1. Fe6Co2NiSi3 (#44): SevenNet-0 (machine-learned potential) bulk elastic modulus 193 GPa
2. B5N4P (#82): GGA-PBEsol bulk elastic modulus 310 GPa
3. Eu4CdSTe4 (#160): PET-OMat-S (machine-learned potential) bulk elastic modulus 38 GPa
4. Ta4CoSi (#97): HSE06 bulk elastic modulus 237 GPa
5. CuAgB2S4 (#82): GGA-PBEsol bulk elastic modulus 116 GPa
6. InGa3TeSe3 (#8): PET-OMat-S+D3(BJ) (machine-learned potential) bulk elastic modulus 28 GPa
7. Sr2ZrTiO6 (C2/m): rigid-ion Morse (force field) bulk elastic modulus 163 GPa
8. CsMg2Cd2P3 (#166): MACE-MPA-0 (machine-learned potential) bulk elastic modulus 37 GPa
9. TaVAl (#74): MACE-MPA-0 (machine-learned potential) bulk elastic modulus 159 GPa
10. V6Ge2P (P-62m): PET-OMat-S (machine-learned potential) bulk elastic modulus 173 GPa
11. AlGa2PSb2 (I-4m2): SevenNet-l3i5 (machine-learned potential) bulk elastic modulus 58 GPa
12. CoNi3 (#166): EAM (force field) bulk elastic modulus 183 GPa
13. Zr8Fe3Ge (P422): GGA-PBEsol bulk elastic modulus 113 GPa
14. SrTiGe (#129): GGA-PBEsol bulk elastic modulus 23 GPa
15. Mo4Rh (#166): MACE-MPA-0 (machine-learned potential) bulk elastic modulus 273 GPa
16. Cd6S5Se (#160): PET-OMAD-S (machine-learned potential) bulk elastic modulus 59 GPa
17. ordered Ge0.4Sn0.6 (#74): GGA-PBEsol bulk elastic modulus 49 GPa
18. RuRh2Al3 (#123): PET-OMat-S (machine-learned potential) bulk elastic modulus 191 GPa
19. Nb2V3Zn (#38): GGA-PBEsol bulk elastic modulus 173 GPa
20. La2Pd2SnAs (#187): PET-OMAD-S (machine-learned potential) bulk elastic modulus 80 GPa
21. Cu3Ni3Sn2 (#69): PET-OMat-S (machine-learned potential) bulk elastic modulus 138 GPa
22. Mn2CuGe (#123): HSEsol (remark: doubtful: it relaxed to a cell whose proportions differ from the given one's by over 8%) bulk elastic modulus 91 GPa
23. Cd3HgS3Se (R3m): GGA-PBEsol bulk elastic modulus 59 GPa
24. PBiO5 (C2/c): GGA-PBEsol bulk elastic modulus 60 GPa
25. HfPt6Ga (#123): PET-OMat-S (machine-learned potential) bulk elastic modulus 207 GPa
26. TiAg5 (#123): GGA-PBEsol bulk elastic modulus 122 GPa
27. NaCd2GaSe4 (#121): GGA-PBEsol bulk elastic modulus 42 GPa
28. Sr2TeF2 (#139): GGA-PBEsol bulk elastic modulus 51 GPa
29. InAlSe3 (#161): r²SCAN bulk elastic modulus 73 GPa
30. K2PdH6 (#225): GGA-PBEsol bulk elastic modulus 17 GPa
31. Rb3InH6 (#225): PET-OMat-S (machine-learned potential) bulk elastic modulus 20 GPa
32. Cs4Pt2S2TeSe (#8): GGA-PBEsol bulk elastic modulus 30 GPa